Co replacing Si at a (011) twin boundary in NiSi (MnP-type), 1.51 solutes per nm² of boundary by r²SCAN (remark: not checked against measurements; the solute's site lies off the boundary plane) => minimum E_seg with respect to an equivalent bulk NiSi site (negative if bound) 0.14 eV